r2SCAN meta-GGA predicts that interstitial K in HfZrO4 (space group Cmmm) (remark: this charge state isn't settled) has a net atomic charge of K from Bader analysis, defect charge state -2 of 0.66 e and a net atomic charge of K from Bader analysis, defect charge state -3 of 0.60 e.
r2SCAN meta-GGA predicts that the gallium-gallium pair (Ga_{Mg}–Ga_{Mg}) in MgO (magnesium monoxide) (space group Fm-3m, cubic) (defect charge of 0) has an atoms-in-molecules (AIM) charge of one magnesium atom 4.4 Å from the defect's center of 1.68 e and a mean Bader charge on 2 Mg atoms at 4.5 Å from the defect centre of 1.67 e.
PBEsol ΔSCF on r2SCAN+rVV10 geometries predicts that a C atom (in C4H12N2Si; bonded to 3 H and N; one of 3 alike) of the adsorbed product of the step N-SiH(NMe2)2* + H → N-SiH(NMe2)(NMeCH2)* + H2 (earlier: SiH(NMe2)3 binds at N-H and loses NMe2 as HNMe2) on (0001) surface of β-Si3N4 with NH2 and NH coverages of 6.0 and 6.0 nm⁻² (adsorption density 0.67 nm⁻²) (remark: its lab check passed, but had no case like this; the product may have lower forms) has a C 1s binding energy (referenced to the vacuum level of the adsorbate-free surface, calibrated to one measured line) of 290.09 eV.
r2SCAN meta-GGA predicts that an indium interstitial (In_{i}) in zinc-blende indium monophosphide (net spin moment: 0 μB for charge +3, 1 μB for charge +2) (remark: such values missed their lab check) has a relaxation energy in charge state +3, from the equilibrium geometry of charge state +2 of 0.16 eV, a mean number of phonons emitted (Huang–Rhys factor) on relaxing in charge state +3 from the charge +2 geometry of 6.1, a 1D effective phonon energy ħΩ, charge +3, +3/+2 CCD of 25 meV, a relaxation energy in charge state +2, from the equilibrium geometry of charge state +3 of 0.15 eV, a mean number of phonons emitted (Huang–Rhys factor) on relaxing in charge state +2 from the charge +3 geometry of 5.6 and a 1D effective phonon energy ħΩ, charge +2, +3/+2 CCD of 25 meV.
r2SCAN+rVV10 + harmonic transition-state theory on rescaled r2SCAN geometries and vibrations gives C migration by the interstitial mechanism in MoN (space group Pnma) (at rest C takes a site of N and pushes that atom out, in the fastest direction, along [001], under 1 bar each of CH4 and H2, as if the solution stayed dilute and no compound formed) (remark: not checked against measurements; the defect's cell may have distorted, which slightly raises its energy; a lower path may have been missed; reaching this path from the most stable site may cost more) a log10 P (permeability in atoms/m/s, T = 100 °C) of -72.4, a log10 P (permeability in atoms/m/s, T = 400 °C) of -27.7 and a log10 P (permeability in atoms/m/s, T = 800 °C) of -6.7.
LAK on r2SCAN geometries predicts that an O atom (bonded to 3 In at 2.02 to 2.12 Å) in indium gallium oxide (amorphous, 2 In per 1 Ga) (defect-free quenched configuration #7) (remark: such values missed their lab check; a learned potential made the glass) has a ¹⁷O quadrupolar coupling constant C_Q of 4.51 MHz.
LAK on r2SCAN geometries gives germanium-doped InSb (F-43m) with a dopant concentration of 9.0×10²⁰ atoms/cm³ (6.25% of the indium replaced) (regular array of uncharged dopant atoms, r2SCAN+rVV10-optimized cell of the undoped host, spin-orbit effects omitted) (remark: not checked against measurements; its carriers are neither clearly free nor bound) a M_tot per dopant of 0.16 Bohr magnetons, a local spin moment m_Ge of 0.02 Bohr magnetons and a local magnetic moment on the neighbors of Ge of 0.07 Bohr magnetons.
r2SCAN meta-GGA predicts that the iron-hydrogen pair (Fe_{Ga}–H_{i}) in β-gallium sesquioxide (minimum-energy configuration at every charge state) (remark: the supercell may bias an open shell's anisotropy; not checked against measurements) has a lowest eigenvalue of the elastic dipole tensor in charge state +1, with the Fermi level at the VBM (positive for lattice expansion) of 4.3 eV, a median eigenvalue of P_ij for q = +1 and E_F = E_v (positive = lattice expansion) of 4.8 eV and a largest principal value of the elastic dipole tensor in charge state +1 with the Fermi level at the VBM (positive for lattice expansion) of 6.0 eV.